First-principles data

Task: estimate the r²SCAN result for CaScAu2Si2 [No. 187].
Answer: λ_dip (reflectance) 670 nm and reflectance at the local minimum of the reflection spectrum 38 %

Task: estimate the r²SCAN result for IrZn8Ga2 [No. 12].
Answer: λ_dip (reflectance) 670 nm and reflectance at the local minimum of the reflection spectrum 59 %

Q: What does r²SCAN give for YV6Sn2Ge4 [No. 191]?
A: The λ_dip (reflectance) is 420 nm and the reflectance at the local minimum of the reflection spectrum is 42 %.

Task: estimate the r²SCAN result for Ir2AuSi4 [No. 166].
Answer: λ_dip (reflectance) 540 nm and reflectance at the local minimum of the reflection spectrum 43 %

Task: estimate the r²SCAN result for Ca3PtIn3Sn2 [No. 189].
Answer: λ_dip (reflectance) 420 nm and reflectance at the local minimum of the reflection spectrum 46 %

Task: estimate the r²SCAN result for ScMoB2 [Pmc21].
Answer: λ_dip (reflectance) 540 nm and reflectance at the local minimum of the reflection spectrum 44 %

Task: estimate the r²SCAN result for Sr2Ni5Zn12 [No. 166].
Answer: λ_dip (reflectance) 510 nm and reflectance at the local minimum of the reflection spectrum 52 %

Task: estimate the r²SCAN result for Ca2AlSi [P21/m].
Answer: λ_dip (reflectance) 510 nm and reflectance at the local minimum of the reflection spectrum 40 %

Q: What does r²SCAN give for Ba2Au4Ga3Ge [No. 115]?
A: The λ_dip (reflectance) is 740 nm and the reflectance at the local minimum of the reflection spectrum is 62 %.

Task: estimate the r²SCAN result for EuMgGa3 [No. 119].
Answer: λ_dip (reflectance) 690 nm and reflectance at the local minimum of the reflection spectrum 53 %

Task: estimate the r2SCAN+rVV10 result for Y4GeTe3 [No. 65].
Answer: λ_dip (reflectance) 430 nm and reflectance at the local minimum of the reflection spectrum 26 %

Q: What does r²SCAN give for YHfZr2P4 [No. 10]?
A: The λ_dip (reflectance) is 560 nm and the reflectance at the local minimum of the reflection spectrum is 33 %.

Task: estimate the r²SCAN result for Mg3Ag12Ga [P4/mmm].
Answer: λ_dip (reflectance) 450 nm and reflectance at the local minimum of the reflection spectrum 53 %

Q: What does r²SCAN give for Ti3B4 [Immm]?
A: The λ_dip (reflectance) is 540 nm and the reflectance at the local minimum of the reflection spectrum is 46 %.

Q: What does r²SCAN give for ThSn2 [No. 63]?
A: The λ_dip (reflectance) is 440 nm and the reflectance at the local minimum of the reflection spectrum is 48 %.

Task: estimate the r²SCAN result for Cu3SnSe3S [No. 8].
Answer: λ_dip (reflectance) 390 nm and reflectance at the local minimum of the reflection spectrum 19 %

Task: estimate the r²SCAN result for milotaite (PdSbSe).
Answer: λ_dip (reflectance) 480 nm and reflectance at the local minimum of the reflection spectrum 43 %

Q: What does r²SCAN give for Ca3NiAl3Ge2 [P-62m]?
A: The λ_dip (reflectance) is 720 nm and the reflectance at the local minimum of the reflection spectrum is 48 %.

Q: What does r²SCAN give for Y2PS [No. 123]?
A: The λ_dip (reflectance) is 630 nm and the reflectance at the local minimum of the reflection spectrum is 9 %.

Task: estimate the r2SCAN+rVV10 result for Nb2RhTe6 [C2/m].
Answer: λ_dip (reflectance) 580 nm and reflectance at the local minimum of the reflection spectrum 38 %

Q: What does r²SCAN give for LaPt2Ge3 [No. 139]?
A: The λ_dip (reflectance) is 550 nm and the reflectance at the local minimum of the reflection spectrum is 43 %.

Task: estimate the r²SCAN result for Ta2Ni2Ir [No. 127].
Answer: λ_dip (reflectance) 520 nm and reflectance at the local minimum of the reflection spectrum 49 %

Q: What does r²SCAN give for Ni2HfGa [No. 225]?
A: The λ_dip (reflectance) is 460 nm and the reflectance at the local minimum of the reflection spectrum is 36 %.

Task: estimate the r²SCAN result for MgCuAgAu [No. 129].
Answer: λ_dip (reflectance) 420 nm and reflectance at the local minimum of the reflection spectrum 37 %